Calculated properties

TlSi6 (space group P-3m1); r2SCAN+rVV10; E_form 0.1 eV atom⁻¹